First-principles data

Compound; Symmetry; Functional; Average volume per atom [Å3/atom]
Si4As7N; R3; r²SCAN+rVV10; 16.8